compound	symmetry	case	theory	remark	isotropic ²⁹Si hyperfine parameter A_iso [MHz]	anisotropic ²⁹Si hyperfine constant b (A∥ = a + 2b) [MHz]
4H-silicon carbide	-	(B_C–B_C) defect complex, 4H polytype, charge +1, spin 1/2, on the quasi-cubic site of C and the quasi-cubic site of C, about C1 symmetry, nucleus: Si with 3 C at 1.88 to 1.89 Å and 1 B at 1.97 Å, 1.97 Å from the atom with the most spin	r2SCAN on HSE06 geometries	probably depends on the cell's size; the isotropic part lacks core polarization	9.39	-5.10
diamond cubic silicon	Fd-3m	(Si_i–Ge_Si) defect complex, charge -1, spin 1/2, about Cs symmetry, nucleus: Si with 4 Si at 2.33 to 2.35 Å, 3.99 Å from the atom with the most spin, mean of 2 alike	r2SCAN on HSE06 geometries	probably depends on the cell's size; sensitive to the k-mesh; the isotropic part lacks core polarization	-35.7	-0.37
beta-silicon nitride	P6_3/m	C_Si center, charge -3, spin 1/2, about C1 symmetry, nucleus: Si with 4 N at 1.71 to 1.74 Å, 2.53 Å from the atom with the most spin	PBEsol on HSE06 geometries	this charge is never the stable one; the isotropic part lacks core polarization	-61.9	-3.59
α-quartz SiO2	P3221	As on Si's site next to Mg on Si's site, charge 0, spin 1/2, about C1 symmetry, nucleus: Si with 4 O at 1.61 to 1.63 Å, 3.77 Å from the atom with the most spin	PBEsol on HSE06 geometries	HSE06, which gave the structure, may spread the hole too far; the isotropic part lacks core polarization	14.8	-1.14
HfSiO4 (hafnium silicate)	I4_1/amd	V_Si center, charge +1, spin 3/2, about Cs symmetry, nucleus: Si with 5 O at 1.65 to 1.78 Å, part of the defect, 3.28 Å from the atom with the most spin	r2SCAN on HSE06 geometries	this charge is never the stable one; a lower, rearranged state exists; the state is in doubt; the ground state is unsure; the isotropic part lacks core polarization	8.79	-0.18
monoclinic zirconia	-	Si_Zr center, charge +1, spin 1/2, about C1 symmetry, nucleus: Si with 4 O at 1.62 to 1.70 Å, part of the defect, 3.35 Å from the atom with the most spin	HSE06	the isotropic part lacks core polarization	0.91	-0.40
zinc-blende SiGe	F-43m	interstitial Ge, an ordered alloy, charge +1, spin 1/2, about Cs symmetry, nucleus: Si with 4 Ge at 2.40 to 2.41 Å, 4.62 Å from the atom with the most spin	HSE06	this charge is never the stable one; the isotropic part lacks core polarization	-68.6	-3.19
sinoite (disilicon dinitride oxide)	-	V_Si center, charge -3, spin 1/2, about C1 symmetry, nucleus: Si with 3 N at 1.63 to 1.77 Å and 1 O at 1.65 Å, 3.01 Å from the atom with the most spin	r2SCAN on HSE06 geometries	the isotropic part lacks core polarization	11.5	0.53
ZrSiO4	I41/amd	vacancy of Zr, charge -3, spin 1/2, about Cs symmetry, nucleus: Si with 4 O at 1.58 to 1.66 Å, 3.24 Å from the atom with the most spin	HSE06	this charge is never the stable one; the state is in doubt; the isotropic part lacks core polarization	0.65	-0.35
m-hafnium oxide	-	(Si_Hf–C_O) defect complex, charge +3, spin 1/2, on the O site with 3 Hf at a mean 2.08 Å, about C1 symmetry, nucleus: Si with 4 O at 1.71 to 1.83 Å and 1 C at 1.84 Å, part of the defect, 1.84 Å from the atom with the most spin	r2SCAN on HSE06 geometries	the isotropic part lacks core polarization	-53.7	-5.74